Computed values

With rev-vdW-DF2, we obtain for CdCoCl4 (C2/m) (+2.4% biaxial strain in the (100) plane) a highest spin magnetic moment among all atomic sites of 2.501 μB, an E_strained − E_unstrained of 5.604 meV atom⁻¹ and an average in-plane stress (tensile positive) of 1.859 GPa.